Calculated properties

| formula | space group | functional | enthalpy of formation [eV atom⁻¹] | observed |
|---|---|---|---|---|
| SrCO3 | #186 | r2SCAN | -2.43 | SrCO3 (orthorhombic, Pnma): formation enthalpy -1232 kJ/mol, or -2.554 eV/atom |
| LiCa2ScSe4 | Cmmm | r2SCAN+rVV10 | -2.04 | - |
| CaAuZnP2 | #156 | PBEsol | -0.56 | - |
| MoONCl | #11 | r2SCAN+D4 | -1.05 | - |
| LiAuS2 | P42/mmc | r2SCAN+rVV10 | -0.56 | - |
| YPd2Al | #225 | PBEsol | -0.85 | - |
| TlBa2O3F | #107 | r2SCAN+rVV10 | -2.47 | - |
| NaLi(BF4)2 | #51 | r2SCAN | -3.16 | - |